## rhombohedral RbK3ZnP2 (space group R3m)
GGA-PBEsol results
density ρ: 2.279 g/cm^3
mean nearest-neighbour distance: 2.845 angstrom
length of lattice vector a: 5.619 angstrom
lattice parameter c: 26.39 angstrom
average distance d_avg from K to the 9 nearest atoms: 3.583 angstrom
average distance d_avg from Rb to the 9 nearest atoms: 3.649 angstrom

## ZnTe (space group F-43m), Mn substituting for Zn, 1 in 16
SevenNet-l3i5 (machine-learned potential) results
substitution energy E_sub: 0.66 eV

## cubic ordered Ba0.5Sr0.5 (3 1 1) (space group Fd-3m), 11.5 Å film
GGA-PBEsol results
surface energy γ: 0.42 J/m2

## MgNi6Ga8 (space group R-3), (10-11) surface, 11.2 Å film
SevenNet-l3i5 (machine-learned potential) results
surface energy γ: 1.20 J/m2

## Sc3Rh (space group Pnma), Lu substituting for Sc (12-fold site), 1 in 24
GGA-PBEsol results
mean density of states in a window of roughly ±0.4 eV centred on E_F: 1.056 states/eV per atom

## cubic K2LaO6I (space group Fm-3m), I(i)⁰ center, 40-atom cell
r²SCAN results
theoretical max. energy gap near E_F: 2.341 eV
theoretical E_gap (HOMO-LUMO): 0.000 eV

## trigonal ordered Ta1.5Nb0.5VC3 (space group P3m1)
r²SCAN results
length of lattice vector a: 3.103 angstrom
lattice parameter c: 15.04 angstrom

## triclinic VGa2Al8 (0 0 1) (space group P-1), 13.9 Å film
MS-B86bl results
mean density of states in a window of roughly ±0.2 eV centred on E_F: 0.535 states/eV per atom

## monoclinic LaY3Si4 (space group Cm)
rev-vdW-DF2 results
mean density of states in a window of roughly ±0.4 eV centred on E_F: 0.608 states/eV per atom

## cubic ordered Hf0.5Zr0.5V2 (space group F-43m), Hf(V)⁰ center, 24-atom cell
HSEsol results
mean density of states in a window of roughly ±0.4 eV centred on E_F: 1.380 states/eV per atom

## monoclinic tungsten diarsenide (WAs2) (space group C2/m), (0 1 0) surface, 4.9 Å film
LDA results
mean density of states in a window of roughly ±0.2 eV centred on E_F: 0.491 states/eV per atom

## tetragonal Ta8NiPt3 (space group P422)
r²SCAN results
mean density of states in a window of roughly ±0.4 eV centred on E_F: 0.717 states/eV per atom
G_VRH: 108.9 GPa
Hill Young's modulus E_H: 284.7 GPa
Ta2Ni–Ta2Pt mixing energy (I4/mcm endmembers as reference): -1.612 meV atom⁻¹
polycrystalline Poisson's ratio ν (Hill average): 0.307
longitudinal sound velocity v_l (polycrystalline): 4.798 km s⁻¹